Computed values

According to hybrid DFT (HSE06), RbScO2 (P4/nmm) (under an applied pressure of 3 GPa) (remark: doubtful: it includes the strain energy of another functional's geometry) has a ΔH relative to P63/mmc of 50.86 meV/atom.